With r²SCAN on HSE06 geometries, we obtain for the complex formed by gallium-site scandium and gallium-site lithium in GaN (charge -1, spin 1/2, about C1 symmetry, nucleus: Ga with 4 N at 1.92 to 1.95 Å, 1.95 Å from the atom with the most spin) a nuclear quadrupole coupling constant (NQCC) of gallium-69 of 12.1 MHz and a local spin population from Voronoi analysis of -0.005 electrons.
With r²SCAN on HSE06 geometries, we obtain for Fe on Ga's site next to Zn on Ga's site in β-Ga2O3 in C2/m (charge +1, spin 3/2, on the Ga site with 4 O at a mean 1.84 Å and the Ga site with 6 O at a mean 2.00 Å, about C1 symmetry, nucleus: Ga with 6 O at 1.91 to 2.11 Å, 3.09 Å from the atom with the most spin) (remark: the ground state is unsure) a nuclear quadrupole coupling constant (NQCC) of gallium-69 of 19.0 MHz and a local spin population from Voronoi analysis of 0.003 electrons.